Simulation summary

crystal; system; method; remark; areal number density of film K to electrode C contacts [per nm²]; shortest K(film)–C(electrode) distance [angstrom]; mean contact distance d(K_film–C_electrode) [angstrom]
a shorted capacitor of tetragonal (P4mm) KNbO3 (001) between TiC(001) electrodes; 16 cation planes thick, ending in NbO2 below and KO above, rock-salt TiC strained to fit the film, abrupt single-domain model, polarized toward the top interface, at the interface that the polarization points toward; r2SCAN+rVV10; "not checked against measurements; the electrode is strained by up to 8.1%"; 25.4; 3.30; 3.30